Compound & Space group & System & Functional & Remark & Result \\
\hline
adsorbate-free Rh (111) facet & - & C atom (bonded to H, 2 C and Co; one of 3 alike) of intact adsorbed CoCp2, adsorbed at an areal density of 1.01/nm² & r2SCAN+rVV10 & partly dissociated, with a bond stretched by over 18%; includes a rearrangement of the slab & length of the C–H bond 1.08 Å; d_min(C–C) 1.42 Å; longest C–C bond 1.43 Å; length of the C–Co bond 2.00 Å; height along the surface normal, measured from the adsorbate-free slab's topmost heavy atom 3.7 Å \\
Si-Si oxidation in the Si(SiH3)(OH)2-SiH3 silicon cluster model by H2O2(aq) & - & +4 explicit H₂O, c(etchant) = 1 mol/L, stepwise oxidation, alternative to the most favorable path found & ωB97M-V/SMD//B3LYP-D4 & this method missed its lab check & Gibbs free energy of activation ΔG‡ at 25 °C for the greatest climb from the reactants or any previously reached minimum 104.2 kJ mol⁻¹ \\
In-Zn-O in the amorphous phase (In:Zn at. ratio 1:2) & - & O atom (bonded to 5 Zn; 2.76 Å from the defect) at an O vacancy (charge +2; the missing O was bonded to 1 In and 3 Zn; nearest metals Zn at 1.9 Å, Zn at 2.3 Å, In at 2.3 Å, Zn at 2.6 Å and Zn at 2.9 Å) & LAK on r2SCAN geometries & such values missed their lab check; a learned potential made the glass & electric quadrupole coupling constant C_Q of the O-17 nucleus 1.95 MHz \\
decomposition of MoO2I* into MoOI* and O* over the Mo/Si-terminated (110) facet of MoSi2 in its tetragonal phase & - & - & harmonic transition-state theory on rev-vdW-DF2 & this method missed its lab check on barriers & log₁₀ of the forward rate constant k_f (s⁻¹) at 200 °C 7.5; log₁₀ of the forward rate constant k_f (s⁻¹) at 300 °C 8.3; log₁₀ of the forward rate constant k_f (s⁻¹) at 400 °C 8.9; log10 of the reverse rate coefficient in s⁻¹ per surface site at 300 °C, for unit coverages of the reacting species 7.9 \\
pristine m-ZrO2(001) & - & ordered monolayer of the alcohol C12H26O (R-OH → RO* + H*, R = dodecyl, H* on a surface anion) & optB88-vdW on rev-vdW-DF2 geometries & this kind of calculation missed its lab check; at one density or more, includes a rearrangement of the surface & more stable of the coverages 2.48 and 3.73 by energy per molecule 3.73 molecules/nm² \\
CH3CH2O on CH3-precovered Ru(0001) (5.9 CH3/nm²) & - & supercell area of 1.02 nm² & rev-vdW-DF2 & - & minimum bond length from adsorbed-species oxygen to surface ruthenium 2.15 Å; max. C-H bond length (adsorbate) 1.11 Å; C–C bond length in the adsorbate 1.51 Å; intramolecular C–O bond length of the adsorbed species 1.44 Å \\
transition state of the gas-phase addition Mo((CH3)3CN)2Cl2 + BCl3 → Mo(BCl2NC(CH3)3)((CH3)3CN)Cl3 & - & singlet PES & ωB97X-D3(BJ) & - & imaginary frequency magnitude 244 cm-1; Σq_Hirshfeld (atoms of reactant 1) 0.21 e \\
3C-SiC & F-43m & Au on Si's site, 3C polytype, charge +1, spin 1, about C1 symmetry, nucleus: Au with 4 C at 2.10 to 2.12 Å, part of the defect, 2.12 Å from the atom with the most spin & HSE & the ground state is unsure & N↑ − N↓ in the atom's Voronoi cell 0.362 electrons; integrated s spin density inside the atomic PAW sphere -0.014 electrons; p-orbital spin population in the atom's PAW sphere 0.176 electrons; integrated d spin density inside the atomic PAW sphere 0.183 electrons \\